formula; space group; functional; result
rhombohedral Sc3Ni8Ge (scandium nickel germanide); R3m; r2SCAN; "plasma frequency 2.47 eV; rms Fermi velocity 2.02 ×10⁵ m/s; resistivity times mean free path 17.2 ×10⁻¹⁶ Ω m²; lowest plasma frequency 2.12 eV; highest plasma frequency 2.62 eV; resistivity times mean free path along best axis 15.2 ×10⁻¹⁶ Ω m²"
tetragonal intermetallic MoIr; P4/mmm; r2SCAN; "plasma frequency 7.57 eV; rms Fermi velocity 8.49 ×10⁵ m/s; resistivity times mean free path 7.57 ×10⁻¹⁶ Ω m²; lowest plasma frequency 7.06 eV; highest plasma frequency 7.81 eV; resistivity times mean free path along best axis 7.03 ×10⁻¹⁶ Ω m²"
orthorhombic RuIrO4 (ruthenium iridium oxide); Cmmm; r2SCAN; "plasma frequency 2.47 eV; rms Fermi velocity 2.68 ×10⁵ m/s; resistivity times mean free path 23.6 ×10⁻¹⁶ Ω m²; lowest plasma frequency 1.94 eV; highest plasma frequency 3.20 eV; resistivity times mean free path along best axis 16.7 ×10⁻¹⁶ Ω m²"
cubic intermetallic VFeIrAl; F-43m; r2SCAN; "plasma frequency 2.66 eV; rms Fermi velocity 3.05 ×10⁵ m/s; resistivity times mean free path 22.1 ×10⁻¹⁶ Ω m²"